First-principles data

According to hybrid DFT (HSE06), a neutral P-on-As antisite (site 2 of 3) in Ga8P5As3 [P1] (32-atom cell, from the pure elements) (remark: doubtful: it includes the strain energy of another functional's geometry) has a formation energy of -0.1 eV.
According to rVV10, a neutral sulfur vacancy in ordered ZrS₀.₄Se₁.₆ [C2/m] (supercell size: 30 atoms, reference: pure elements) has a formation energy of 3.6 eV.
According to SCAN, a neutral copper interstitial in AlAs₄In₅Sb₂ [P1] (supercell size: 24 atoms, reference: pure elements) (remark: doubtful: it includes the strain energy of another functional's geometry) has a formation energy of 1.3 eV.
According to r²SCAN+rVV10, a neutral platinum vacancy (11-fold site) in PbPt₅Si [P4/mmm] (supercell size: 28 atoms, reference: pure elements) has a formation energy of 1.2 eV.
At the hybrid DFT (HSE06) level, a neutral mercury vacancy in CdHg₂S₃ [Cm] (supercell size: 30 atoms, reference: pure elements) (remark: doubtful: it includes the strain energy of another functional's geometry) shows a formation energy of 3.6 eV.
At the hybrid DFT (HSE06) level, a neutral Zr-on-V antisite in Zr3V2C5 [C2/m] (30-atom cell, from the pure elements) (remark: doubtful: it includes the strain energy of another functional's geometry) shows a formation energy of -1.4 eV.
According to hybrid DFT (HSE06), a neutral lead vacancy (site 2 of 2) in I₅InPb₂ [Fmmm] (supercell size: 32 atoms, reference: pure elements) (remark: doubtful: it includes the strain energy of another functional's geometry) has a formation energy of 3.2 eV.
According to hybrid DFT (HSE06), a neutral niobium vacancy (next to 4 Al, 6 Nb and 4 W) in AlNb₅W₄ [P4/mmm] (supercell size: 40 atoms, reference: pure elements) (remark: doubtful: it includes the strain energy of another functional's geometry) has a formation energy of 3.3 eV.
At the DFT (r2SCAN) level, a neutral antimony vacancy (site 1 of 3) in Al₃GaIn₂Sb₆ [P4̄m2] (supercell size: 24 atoms, reference: pure elements) shows a formation energy of 3.0 eV.
According to DFT (PBEsol), neutral antisite cadmium on the mercury sublattice (next to 3 S and 1 Se) in CdHgSSe [Cm] (supercell size: 32 atoms, reference: pure elements) has a formation energy of -0.8 eV.
According to hybrid DFT (HSE06), a neutral argon interstitial in CaGe₂P₂ [R3̄m] (supercell size: 35 atoms, reference: pure elements) (remark: doubtful: it includes the strain energy of another functional's geometry) has a formation energy of 5.9 eV.
At the DFT (r2SCAN) level, a neutral oxygen vacancy in AlBBaF₂O₃ [P6₃/m] (supercell size: 48 atoms, reference: pure elements) shows a formation energy of 6.5 eV.
According to r²SCAN+rVV10, a neutral cobalt vacancy in Ca₂CoNPt [P4/mmm] (supercell size: 30 atoms, reference: pure elements) (remark: doubtful: it includes the strain energy of another functional's geometry) has a formation energy of 0.8 eV.
According to DFT (r2SCAN), neutral antisite platinum on the bromine sublattice in Br₂Cl₂Cs₂Pt [Pmm2] (supercell size: 28 atoms, reference: pure elements) has a formation energy of 5.0 eV.
At the hybrid DFT (HSE06) level, a neutral hydrogen interstitial in AsHfMo [P31m] (supercell size: 27 atoms, reference: pure elements) (remark: doubtful: it includes the strain energy of another functional's geometry) shows a formation energy of -0.2 eV.
According to BLYP, a neutral titanium vacancy in CaO₆PbTi₂ [Amm2] (supercell size: 30 atoms, reference: pure elements) (remark: doubtful: it includes the strain energy of another functional's geometry) has a formation energy of 13.4 eV.
At the DFT (r2SCAN) level, a neutral bismuth vacancy in BiTi₃ [Pm3̄n] (32-atom supercell, Ti-rich conditions) shows a formation energy of 3.4 eV.
According to DFT (r2SCAN), a neutral Te vacancy (site 2 of 4) in Pb6CdTe7 [I4/mmm] (28-atom cell, from the pure elements) (remark: doubtful: it includes the strain energy of another functional's geometry) has a formation energy of 2.3 eV.
At the r²SCAN+rVV10 level, a neutral Al vacancy (site 1 of 3) in GaAlSb2 [Pmm2] (24-atom cell, from the pure elements) (remark: doubtful: it includes the strain energy of another functional's geometry) shows a formation energy of 2.7 eV.
At the SevenNet-0 (machine-learned potential) level, a neutral tin vacancy (site 2 of 3) in InNi₂Sn [Pmm2] (supercell size: 24 atoms, reference: pure elements) shows a formation energy of 2.3 eV.
At the DFT (PBEsol) level, a neutral Cl vacancy (4-fold site) in Sr4OCl6 [P63mc] (44-atom cell, from the pure elements) shows a formation energy of 4.5 eV.
At the r²SCAN+SOC level, a neutral W-on-Mo antisite (next to 2 Ta and 6 W) in TaW5Mo6 [Immm] (24-atom cell, from the pure elements) (remark: doubtful: it includes the strain energy of another functional's geometry) shows a formation energy of 0.1 eV.
At the HSE06+D3(BJ) level, neutral antisite tin on the hafnium sublattice (site 1 of 2) in Hf₂S₈SnTa [P3m1] (supercell size: 48 atoms, reference: pure elements) (remark: doubtful: it includes the strain energy of another functional's geometry) shows a formation energy of 4.3 eV.
At the optB86b-vdW level, a neutral Ge vacancy (next to 3 Ge and 1 Si) in Ge3Si [Pmmn] (32-atom cell, Si-rich) (remark: doubtful: it includes the strain energy of another functional's geometry) shows a formation energy of 2.7 eV.